crystal; space group; case; functional; result
SnPtSe2S2; -; 2D form; PBEsol; energy of mixing from SnPtSe4 and SnPtS4 as such sheets -9.327 meV/atom
Pb3S2Se; I4/mmm; -; PBEsol; "lattice constant a 4.221 Å; lattice constant c 17.89 Å"